Q: What does B2GP-PLYP-D3(BJ)//ωB97X-D3(BJ) give for dissociative electron ionisation of isolated SO₂I₂ to SOI₂⁺ + O + 2e⁻ (cation rearranged) (remark: not checked against measurements)?
A: The reaction threshold energy from thermochemistry at 0 K is 13.08 eV.

Task: estimate the r2SCAN result for wurtzite AlN containing 27.1 at.% scandium relative to total cations ((0001) film, in-plane biaxial strain +1%, a single quasi-random Al₃₅Sc₁₃N₄₈ configuration) (remark: not checked against measurements).
Answer: piezoelectrically stiffened longitudinal sound velocity along the c axis 9.07 km/s